First-principles data

| formula | space group | theory | result |
|---|---|---|---|
| C3H6BrLiN2 | P21/c | r²SCAN+rVV10 | electron effective mass 3.60 m_0 |
| Rh2CrAl | Fm-3m | DFT-r2SCAN | Rh 4d partial density of states at the Fermi level per eV per Rh atom 1.12; Cr 3d partial density of states at the Fermi level per eV per Cr atom 1.69; Al 3p partial density of states at the Fermi level per eV per Al atom 0.13 |
| Ti$_{6}$VIn | R$\bar{3}$m, no. 166 | r²SCAN + spin-orbit coupling | μ₀M_spin 0.37 T |
| MnPdTe$_{4}$ | P2/m, no. 10 | r²SCAN+rVV10 | ΔE$_{f}$ -0.35 eV atom⁻¹ |
| Sc2RhCuAl4 | Amm2 | DFT-r2SCAN | average net Bader charge per Sc atom 1.54 e; average net Bader charge per Rh atom -3.86 e; average net Bader charge per Cu atom -2.70 e; average net Bader charge per Al atom 0.87 e |
| Cu8Zn2Si | C2/m | DFT-r2SCAN | average net Bader charge per Cu atom -0.06 e; average net Bader charge per Zn atom 0.20 e; average net Bader charge per Si atom 0.06 e |
| BaSiAs$_{2}$ | I$\bar{4}$2d, no. 122 | r²SCAN+rVV10 | ΔE$_{f}$ -0.80 eV atom⁻¹ |
| Ni$_{3}$Zn$_{2}$Ga$_{2}$ | R$\bar{3}$m, no. 166 | DFT-r2SCAN | shear modulus 66.7 GPa; modulus of elasticity 173 GPa; lateral contraction ratio ν 0.30; ρ 8.26 g/cm^3; bulk modulus 142 GPa; Ranganathan–Ostoja-Starzewski anisotropy index 0.13 |